DFT results

compound & space group & functional & formation energy [eV/atom] & measured \\
\hline
SrAl2Ge2 & P-3m1 & DFT-r2SCAN & -0.49 & - \\
TiRuCN & P3m1 & WC & -0.39 & - \\
rock salt scandium arsenide & Fm$\bar{3}$m & DFT-PBE & -1.40 & formation enthalpy = -272.7 kJ/mol (NaCl type, 298 K) \\
WMoGe & P3m1 & DFT (LDA) & 0.26 & - \\